Calculated properties

With detailed balance with unit sticking on optB88-vdW//rev-vdW-DF2, we obtain for AlI3 adsorbed on Al/Sc-terminated Al3Sc(111) (remark: the same calculation in rev-vdW-DF2 missed its lab check on binding energies) a common logarithm of the desorption rate coefficient k_des in s⁻¹ at 200 °C of -9.6, a common logarithm of the desorption rate coefficient k_des in s⁻¹ at 300 °C of -5.0 and a common logarithm of the desorption rate coefficient k_des in s⁻¹ at 400 °C of -1.9.
Calculations on O2 adsorbed on Si-terminated ZrSi2(021) (axes c < a < b) with detailed balance with unit sticking on rev-vdW-DF2 (remark: this method missed its lab check on binding energies; some starts fell apart, so it may be short-lived) yield a common logarithm of the desorption rate coefficient k_des in s⁻¹ at 200 °C of -14.1, a common logarithm of the desorption rate coefficient k_des in s⁻¹ at 300 °C of -8.8 and a common logarithm of the desorption rate coefficient k_des in s⁻¹ at 400 °C of -5.1.
Calculations on W(110) with adsorbed H2 with detailed balance with unit sticking on optB88-vdW//rev-vdW-DF2 (remark: the same calculation in rev-vdW-DF2 missed its lab check on binding energies) yield a common logarithm of the desorption rate coefficient k_des in s⁻¹ at 200 °C of 11.0, a common logarithm of the desorption rate coefficient k_des in s⁻¹ at 300 °C of 11.5 and a common logarithm of the desorption rate coefficient k_des in s⁻¹ at 400 °C of 11.9.
Calculations on cyclo[CH2CH2CH2CH2CH2CH2CH2CH2]* on Rh(111) with detailed balance with unit sticking on r2SCAN+rVV10//rev-vdW-DF2 (remark: the same calculation in rev-vdW-DF2 missed its lab check on binding energies; the slab's lower magnetic state isn't used) yield a common logarithm of the desorption rate coefficient k_des in s⁻¹ at 200 °C of 4.5, a common logarithm of the desorption rate coefficient k_des in s⁻¹ at 300 °C of 6.6 and a common logarithm of the desorption rate coefficient k_des in s⁻¹ at 400 °C of 8.0.
With detailed balance with unit sticking on optB88-vdW//rev-vdW-DF2, we obtain for WO2I adspecies on the Si termination of tetragonal WSi2(112) (remark: the same calculation in rev-vdW-DF2 missed its lab check on binding energies) a common logarithm of the desorption rate coefficient k_des in s⁻¹ at 200 °C of -32.7, a common logarithm of the desorption rate coefficient k_des in s⁻¹ at 300 °C of -23.7 and a common logarithm of the desorption rate coefficient k_des in s⁻¹ at 400 °C of -17.4.
Calculations on AlH3(N(CH3)3) on the Al-terminated RuAl(100) surface with detailed balance with unit sticking on r2SCAN+rVV10//rev-vdW-DF2 (remark: the same calculation in rev-vdW-DF2 missed its lab check on binding energies) yield a common logarithm of the desorption rate coefficient k_des in s⁻¹ at 200 °C of -5.8, a common logarithm of the desorption rate coefficient k_des in s⁻¹ at 300 °C of -1.6 and a common logarithm of the desorption rate coefficient k_des in s⁻¹ at 400 °C of 1.3.
With detailed balance with unit sticking on optB88-vdW//rev-vdW-DF2, we obtain for NO adsorbed on Ir(111) (remark: the same calculation in rev-vdW-DF2 missed its lab check on binding energies) a common logarithm of the desorption rate coefficient k_des in s⁻¹ at 200 °C of -5.4, a common logarithm of the desorption rate coefficient k_des in s⁻¹ at 300 °C of -1.6 and a common logarithm of the desorption rate coefficient k_des in s⁻¹ at 400 °C of 1.1.
With detailed balance with unit sticking on optB88-vdW//rev-vdW-DF2, we obtain for NiCl2 adsorbed on Al/Ni-terminated NiAl(110) (remark: the same calculation in rev-vdW-DF2 missed its lab check on binding energies) a common logarithm of the desorption rate coefficient k_des in s⁻¹ at 200 °C of -15.6, a common logarithm of the desorption rate coefficient k_des in s⁻¹ at 300 °C of -10.0 and a common logarithm of the desorption rate coefficient k_des in s⁻¹ at 400 °C of -6.1.
Calculations on MoF4 adspecies on the Si termination of tetragonal MoSi2(112) with detailed balance with unit sticking on rev-vdW-DF2 (remark: this method missed its lab check on binding energies; some starts fell apart, so it may be short-lived) yield a common logarithm of the desorption rate coefficient k_des in s⁻¹ at 200 °C of -12.3, a common logarithm of the desorption rate coefficient k_des in s⁻¹ at 300 °C of -7.0 and a common logarithm of the desorption rate coefficient k_des in s⁻¹ at 400 °C of -3.2.
With detailed balance with unit sticking on optB88-vdW//rev-vdW-DF2, we obtain for cyclo-[CH2CH2CH2CHCH] on Si-terminated Mo5Si3(110) (remark: the same calculation in rev-vdW-DF2 missed its lab check on binding energies) a common logarithm of the desorption rate coefficient k_des in s⁻¹ at 200 °C of 2.4, a common logarithm of the desorption rate coefficient k_des in s⁻¹ at 300 °C of 5.1 and a common logarithm of the desorption rate coefficient k_des in s⁻¹ at 400 °C of 7.0.
With detailed balance with unit sticking on optB88-vdW//rev-vdW-DF2, we obtain for Cu(111) with adsorbed AlHI2 (remark: the same calculation in rev-vdW-DF2 missed its lab check on binding energies) a common logarithm of the desorption rate coefficient k_des in s⁻¹ at 200 °C of -5.6, a common logarithm of the desorption rate coefficient k_des in s⁻¹ at 300 °C of -1.7 and a common logarithm of the desorption rate coefficient k_des in s⁻¹ at 400 °C of 0.9.
With detailed balance with unit sticking on optB88-vdW//rev-vdW-DF2, we obtain for BH3 adsorbed on Co(0001) (remark: the same calculation in rev-vdW-DF2 missed its lab check on binding energies) a common logarithm of the desorption rate coefficient k_des in s⁻¹ at 200 °C of -6.0, a common logarithm of the desorption rate coefficient k_des in s⁻¹ at 300 °C of -2.0 and a common logarithm of the desorption rate coefficient k_des in s⁻¹ at 400 °C of 0.7.
Calculations on AlH2F adsorbed on Al-terminated Al3Ta(110) with detailed balance with unit sticking on rev-vdW-DF2 (remark: this method missed its lab check on binding energies) yield a common logarithm of the desorption rate coefficient k_des in s⁻¹ at 200 °C of -3.7, a common logarithm of the desorption rate coefficient k_des in s⁻¹ at 300 °C of -0.1 and a common logarithm of the desorption rate coefficient k_des in s⁻¹ at 400 °C of 2.4.
Calculations on SiH3Cl adsorbed on Si-terminated C54-TiSi2(111) with detailed balance with unit sticking on rev-vdW-DF2 (remark: this method missed its lab check on binding energies; a pose with a barely broken bond is lower; some starts fell apart, so it may be short-lived) yield a common logarithm of the desorption rate coefficient k_des in s⁻¹ at 200 °C of 12.3, a common logarithm of the desorption rate coefficient k_des in s⁻¹ at 300 °C of 12.7 and a common logarithm of the desorption rate coefficient k_des in s⁻¹ at 400 °C of 12.9.
With detailed balance with unit sticking on optB88-vdW//rev-vdW-DF2, we obtain for Ni(111) with adsorbed C2H4 (remark: the same calculation in rev-vdW-DF2 missed its lab check on binding energies) a common logarithm of the desorption rate coefficient k_des in s⁻¹ at 200 °C of 5.9, a common logarithm of the desorption rate coefficient k_des in s⁻¹ at 300 °C of 7.8 and a common logarithm of the desorption rate coefficient k_des in s⁻¹ at 400 °C of 9.0.
Calculations on adsorbed HfCl3 on Hf/N-terminated HfN(100) with detailed balance with unit sticking on r2SCAN+rVV10//rev-vdW-DF2 (remark: the same calculation in rev-vdW-DF2 missed its lab check on binding energies) yield a common logarithm of the desorption rate coefficient k_des in s⁻¹ at 200 °C of -29.4, a common logarithm of the desorption rate coefficient k_des in s⁻¹ at 300 °C of -21.1 and a common logarithm of the desorption rate coefficient k_des in s⁻¹ at 400 °C of -15.3.
Calculations on CH3C(CH2)CH3 adsorbed on the Al-terminated Al3Ti(110) surface with detailed balance with unit sticking on r2SCAN+rVV10//rev-vdW-DF2 (remark: the same calculation in rev-vdW-DF2 missed its lab check on binding energies) yield a common logarithm of the desorption rate coefficient k_des in s⁻¹ at 200 °C of 10.5, a common logarithm of the desorption rate coefficient k_des in s⁻¹ at 300 °C of 11.3 and a common logarithm of the desorption rate coefficient k_des in s⁻¹ at 400 °C of 11.9.
Calculations on CH2CHCCH adsorbed on Si-terminated IrSi(011) (axes b < a < c) with detailed balance with unit sticking on r2SCAN+rVV10//rev-vdW-DF2 (remark: the same calculation in rev-vdW-DF2 missed its lab check on binding energies) yield a common logarithm of the desorption rate coefficient k_des in s⁻¹ at 200 °C of -14.2, a common logarithm of the desorption rate coefficient k_des in s⁻¹ at 300 °C of -8.3 and a common logarithm of the desorption rate coefficient k_des in s⁻¹ at 400 °C of -4.2.
With detailed balance with unit sticking on r2SCAN+rVV10//rev-vdW-DF2, we obtain for AlH2F adsorbed on Al/Co-terminated CoAl(110) (remark: the same calculation in rev-vdW-DF2 missed its lab check on binding energies; the slab's lower magnetic state isn't used) a common logarithm of the desorption rate coefficient k_des in s⁻¹ at 200 °C of -26.0, a common logarithm of the desorption rate coefficient k_des in s⁻¹ at 300 °C of -18.7 and a common logarithm of the desorption rate coefficient k_des in s⁻¹ at 400 °C of -13.6.
Calculations on adsorbed IrI3 on Al/Ir-terminated IrAl(110) with detailed balance with unit sticking on RPBE//rev-vdW-DF2 (remark: the same calculation in rev-vdW-DF2 missed its lab check on binding energies; some starts fell apart, so it may be short-lived) yield a common logarithm of the desorption rate coefficient k_des in s⁻¹ at 200 °C of -22.3, a common logarithm of the desorption rate coefficient k_des in s⁻¹ at 300 °C of -15.1 and a common logarithm of the desorption rate coefficient k_des in s⁻¹ at 400 °C of -10.1.
With detailed balance with unit sticking on r2SCAN+rVV10//rev-vdW-DF2, we obtain for HCl adsorbate on Ru/Si-terminated RuSi(110) in the CsCl structure (remark: the same calculation in rev-vdW-DF2 missed its lab check on binding energies) a common logarithm of the desorption rate coefficient k_des in s⁻¹ at 200 °C of 11.1, a common logarithm of the desorption rate coefficient k_des in s⁻¹ at 300 °C of 11.6 and a common logarithm of the desorption rate coefficient k_des in s⁻¹ at 400 °C of 11.9.
Calculations on Al(acac)Cl2 adsorbed on Al-terminated θ-CuAl2(001) (acac: acetylacetonate) with detailed balance with unit sticking on rev-vdW-DF2 (remark: this method missed its lab check on binding energies; an adsorbate has partly split) yield a common logarithm of the desorption rate coefficient k_des in s⁻¹ at 200 °C of -2.1, a common logarithm of the desorption rate coefficient k_des in s⁻¹ at 300 °C of 1.6 and a common logarithm of the desorption rate coefficient k_des in s⁻¹ at 400 °C of 4.2.
With detailed balance with unit sticking on rev-vdW-DF2, we obtain for CH3OH adsorbed on Si-terminated CoSi2(111) (remark: this method missed its lab check on binding energies) a common logarithm of the desorption rate coefficient k_des in s⁻¹ at 200 °C of 10.8, a common logarithm of the desorption rate coefficient k_des in s⁻¹ at 300 °C of 11.7 and a common logarithm of the desorption rate coefficient k_des in s⁻¹ at 400 °C of 12.2.
Calculations on Mo(321) with adsorbed HCl with detailed balance with unit sticking on optB88-vdW//rev-vdW-DF2 (remark: the same calculation in rev-vdW-DF2 missed its lab check on binding energies; some starts fell apart, so it may be short-lived) yield a common logarithm of the desorption rate coefficient k_des in s⁻¹ at 200 °C of 10.5, a common logarithm of the desorption rate coefficient k_des in s⁻¹ at 300 °C of 11.2 and a common logarithm of the desorption rate coefficient k_des in s⁻¹ at 400 °C of 11.6.
Calculations on Ru(0001) with adsorbed BHCl2 with detailed balance with unit sticking on rev-vdW-DF2 (remark: this method missed its lab check on binding energies) yield a common logarithm of the desorption rate coefficient k_des in s⁻¹ at 200 °C of -5.5, a common logarithm of the desorption rate coefficient k_des in s⁻¹ at 300 °C of -1.6 and a common logarithm of the desorption rate coefficient k_des in s⁻¹ at 400 °C of 1.1.
Calculations on adsorbed Rh(CH2CHCH2)(CO)2 on the Si-terminated (011) surface of MnP-type RhSi (axis convention b < a < c) with detailed balance with unit sticking on r2SCAN+rVV10//rev-vdW-DF2 (remark: the same calculation in rev-vdW-DF2 missed its lab check on binding energies) yield a common logarithm of the desorption rate coefficient k_des in s⁻¹ at 200 °C of -13.4, a common logarithm of the desorption rate coefficient k_des in s⁻¹ at 300 °C of -7.7 and a common logarithm of the desorption rate coefficient k_des in s⁻¹ at 400 °C of -3.7.
Calculations on SiF4/δ-Ni2Si(100) (Ni-terminated, axes b < a < c) with detailed balance with unit sticking on optB88-vdW//rev-vdW-DF2 (remark: the same calculation in rev-vdW-DF2 missed its lab check on binding energies) yield a common logarithm of the desorption rate coefficient k_des in s⁻¹ at 200 °C of 11.8, a common logarithm of the desorption rate coefficient k_des in s⁻¹ at 300 °C of 12.2 and a common logarithm of the desorption rate coefficient k_des in s⁻¹ at 400 °C of 12.5.
Calculations on cyclo-[CH2CH2CH2CH2CHCH] on Si-terminated Mo3Si(110) with detailed balance with unit sticking on rev-vdW-DF2 (remark: this method missed its lab check on binding energies) yield a common logarithm of the desorption rate coefficient k_des in s⁻¹ at 200 °C of 10.2, a common logarithm of the desorption rate coefficient k_des in s⁻¹ at 300 °C of 11.2 and a common logarithm of the desorption rate coefficient k_des in s⁻¹ at 400 °C of 11.9.
Calculations on PF3 adsorbed on Si-terminated PtSi(011) (axes b < a < c) with detailed balance with unit sticking on r2SCAN+rVV10//rev-vdW-DF2 (remark: the same calculation in rev-vdW-DF2 missed its lab check on binding energies) yield a common logarithm of the desorption rate coefficient k_des in s⁻¹ at 200 °C of 9.9, a common logarithm of the desorption rate coefficient k_des in s⁻¹ at 300 °C of 11.0 and a common logarithm of the desorption rate coefficient k_des in s⁻¹ at 400 °C of 11.8.
With detailed balance with unit sticking on rev-vdW-DF2, we obtain for Co(acac)2 adsorbed on Co/Si-terminated CoSi(100) (acac: acetylacetonate) (remark: this method missed its lab check on binding energies) a common logarithm of the desorption rate coefficient k_des in s⁻¹ at 200 °C of -10.8, a common logarithm of the desorption rate coefficient k_des in s⁻¹ at 300 °C of -5.5 and a common logarithm of the desorption rate coefficient k_des in s⁻¹ at 400 °C of -1.8.
With detailed balance with unit sticking on rev-vdW-DF2, we obtain for SiH3N(C(CH3)(NCH(CH3)2))(CH(CH3)2)(ads) on NiSi(111) with Ni/Si surface termination (remark: this method missed its lab check on binding energies) a common logarithm of the desorption rate coefficient k_des in s⁻¹ at 200 °C of 6.0, a common logarithm of the desorption rate coefficient k_des in s⁻¹ at 300 °C of 8.4 and a common logarithm of the desorption rate coefficient k_des in s⁻¹ at 400 °C of 10.0.
With detailed balance with unit sticking on r2SCAN+rVV10//rev-vdW-DF2, we obtain for adsorbed CH3C(CH3)O on N/Ti-terminated TiN(100) (remark: the same calculation in rev-vdW-DF2 missed its lab check on binding energies) a common logarithm of the desorption rate coefficient k_des in s⁻¹ at 200 °C of 4.9, a common logarithm of the desorption rate coefficient k_des in s⁻¹ at 300 °C of 7.2 and a common logarithm of the desorption rate coefficient k_des in s⁻¹ at 400 °C of 8.8.